DFT-r2SCAN predicts that La2Ru2Zn (space group Immm) has a lattice constant a of 4.248 angstrom, a unit-cell edge length b of 5.959 angstrom, a c lattice constant of 8.459 angstrom, a ρ of 8.457 g/cc, an average distance from each atom to its closest neighbor of 2.743 angstrom and an average distance from Zn to its 4 nearest neighbors of 2.624 angstrom.
DFT-r2SCAN gives Sr2Ir2InSi (space group P4mm) a lattice constant a of 4.348 angstrom and a c lattice constant of 7.731 angstrom.